First-principles data

crystal, space group, theory, E_f [eV atom⁻¹]
rhombohedral CsGeBr3, R3m, HSEsol, -1.20
ZnSc2S4, Fd-3m, PBE+D3, -1.67